crystal	case	functional	remark	Hf 4f7/2 core-level binding energy (CLBE, from the surface's pre-adsorption vacuum level, aligned to one measured peak) [eV]
(-111)-oriented monoclinic HfO2 with a hydroxylated surface holding 2.3 terminal OH, 2.3 bridged OH and 2.3 H2O per square nanometre	surface Hf atom (bonded to 6 O, and to Cl of the adsorbate; 2.0 Å below the adsorbate-free surface's top heavy atom) beside intact adsorbed HfCl4, surface concentration Γ = 0.76 nm⁻²	HSE06 ΔSCF on r2SCAN+rVV10 geometries	its lab check passed, but had no case like this; its calibration, in a metal, may not carry over; a bond of the surface opens; less sure for a transition metal in a compound	21.21